Q: What does r2SCAN+rVV10 give for RuHg$_{2}$RbBr$_{8}$ in #2?
A: The net magnetic moment μ is 0.08 μ_B/atom.

Q: What does r2SCAN+rVV10 shifted to the HSE06 gap give for C10H13NO6 in P1?
A: The direct-transition absorption onset at α = 1 × 10⁴ cm⁻¹ is 5.50 eV, the calculated excess of the optical onset over the energy gap is 0.09 eV, the direct-transition absorption onset at α = 10 × 10⁴ cm⁻¹ is 5.80 eV, the coefficient of direct absorption for 589 nm light is 0.00 per μm and the ideal solar cell efficiency η (thickness L = 0.5 μm, direct absorption) is 0.0 %.

Task: estimate the r²SCAN result for Cs2Ti(IO3)6 in R-3.
Answer: shear modulus G 20.5 GPa, E 48.7 GPa, lateral contraction ratio ν 0.19, density 4.88 g cm⁻³, bulk modulus −V(∂P/∂V) 25.6 GPa and universal anisotropy index A^U 0.52

Q: What does r²SCAN give for NiLaCa$_{2}$ in #63?
A: The V$_{zz}$(Ca) is -0.90 ×10²¹ V/m², the asymmetry parameter of the electric field gradient at Ca is 0.19, the magnitude of the Ca quadrupole coupling constant is 0.891 MHz, the highest NQR transition frequency for Ca is 0.190 MHz, the V$_{zz}$(La) is 3.93 ×10²¹ V/m² and the asymmetry parameter of the electric field gradient at La is 0.96.